Computed values

NaLaS2O8 [P-1, triclinic] by the Bethe-Salpeter equation for an X-ray absorption spectrum (on r2SCAN's bands) (remark: at one of O's 8 sites) → BSE absorption cross-section at the first O K-edge peak 2.64 Mb
K4Pd(PO4)2 [P-1] by the Bethe-Salpeter equation for an X-ray absorption spectrum (on r2SCAN's bands) (remark: at one of O's 4 sites) → BSE absorption cross-section at the first O K-edge peak 1.14 Mb
Y2O4 [C2/m, monoclinic], element: O, site: O2 by the Bethe-Salpeter equation for an X-ray absorption spectrum (on r2SCAN's bands) → BSE absorption cross-section at the first O K-edge peak 5.41 Mb
HfTeO5 [C2/c, monoclinic] by the Bethe-Salpeter equation for an X-ray absorption spectrum (on r2SCAN's bands) (remark: at one of O's 3 sites) → BSE absorption cross-section at the first O K-edge peak 1.59 Mb
TiPr2O5 [Pnma, orthorhombic], element: O, site: O2 by the Bethe-Salpeter equation for an X-ray absorption spectrum (on r2SCAN's bands) (remark: at one of O's 5 sites) → BSE absorption cross-section at the first O K-edge peak 1.41 Mb
ilmenite-type VCuO3 [R-3, rhombohedral] by the Bethe-Salpeter equation for an X-ray absorption spectrum (on r2SCAN's bands) → BSE absorption cross-section at the first O K-edge peak 2.15 Mb
Ag3(SO4)F [P-43m] by the Bethe-Salpeter equation for an X-ray absorption spectrum (on r2SCAN's bands) → BSE absorption cross-section at the first O K-edge peak 3.17 Mb
CaCrO4 [I41/amd] by the Bethe-Salpeter equation for an X-ray absorption spectrum (on r2SCAN's bands) → BSE absorption cross-section at the first O K-edge peak 2.52 Mb
CaK3HP2O8 [C2/m, monoclinic] by the Bethe-Salpeter equation for an X-ray absorption spectrum (on r2SCAN's bands) → BSE absorption cross-section at the first O K-edge peak 3.12 Mb
Li8SiO6 [P63cm, hexagonal] by the Bethe-Salpeter equation for an X-ray absorption spectrum (on r2SCAN's bands) → BSE absorption cross-section at the first O K-edge peak 3.05 Mb
palmierite-type V2Sr3O8 by the Bethe-Salpeter equation for an X-ray absorption spectrum (on r2SCAN's bands) (remark: at one of O's 2 sites) → BSE absorption cross-section at the first O K-edge peak 2.03 Mb
RaSrTi2O6 [I4mm] by the Bethe-Salpeter equation for an X-ray absorption spectrum (on r2SCAN's bands) (remark: at one of O's 2 sites) → BSE absorption cross-section at the first O K-edge peak 1.75 Mb
ZrSrO3 [Pnma, orthorhombic] by the Bethe-Salpeter equation for an X-ray absorption spectrum (on r2SCAN's bands) (remark: at one of O's 2 sites) → BSE absorption cross-section at the first O K-edge peak 2.26 Mb
Rb2BaC2O6 [R-3m, rhombohedral] by the Bethe-Salpeter equation for an X-ray absorption spectrum (on r2SCAN's bands) → BSE absorption cross-section at the first O K-edge peak 1.97 Mb
Ni3Ca2O8 [C2/m, monoclinic] by the Bethe-Salpeter equation for an X-ray absorption spectrum (on r2SCAN's bands) (remark: at one of O's 3 sites) → BSE absorption cross-section at the first O K-edge peak 3.16 Mb
AgKCO3 [Ibca, orthorhombic] by the Bethe-Salpeter equation for an X-ray absorption spectrum (on r2SCAN's bands) (remark: at one of O's 2 sites) → BSE absorption cross-section at the first O K-edge peak 1.17 Mb
Ba3As2O8 [R-3m, rhombohedral] by the Bethe-Salpeter equation for an X-ray absorption spectrum (on r2SCAN's bands) → BSE absorption cross-section at the first O K-edge peak 2.26 Mb
DyTiO3Cl [C2/m] by the Bethe-Salpeter equation for an X-ray absorption spectrum (on r2SCAN's bands) (remark: at one of O's 3 sites) → BSE absorption cross-section at the first O K-edge peak 1.70 Mb
La6MoO12 [R-3] by the Bethe-Salpeter equation for an X-ray absorption spectrum (on r2SCAN's bands) (remark: at one of O's 2 sites) → BSE absorption cross-section at the first O K-edge peak 1.79 Mb
tetragonal scheelite VBiO4 [I41/a, tetragonal] by the Bethe-Salpeter equation for an X-ray absorption spectrum (on r2SCAN's bands) → BSE absorption cross-section at the first O K-edge peak 1.61 Mb
NbSr3NaO6 [R-3c, rhombohedral] by the Bethe-Salpeter equation for an X-ray absorption spectrum (on r2SCAN's bands) → BSE absorption cross-section at the first O K-edge peak 1.40 Mb
Hf3Ba4O10 [I4/mmm, tetragonal] by the Bethe-Salpeter equation for an X-ray absorption spectrum (on r2SCAN's bands) (remark: at one of O's 4 sites) → BSE absorption cross-section at the first O K-edge peak 2.05 Mb
ZnHoAsO [P4/nmm, tetragonal] by the Bethe-Salpeter equation for an X-ray absorption spectrum (on r2SCAN's bands) → BSE absorption cross-section at the first O K-edge peak 1.33 Mb
wakefieldite (VYO4) by the Bethe-Salpeter equation for an X-ray absorption spectrum (on r2SCAN's bands) → BSE absorption cross-section at the first O K-edge peak 2.03 Mb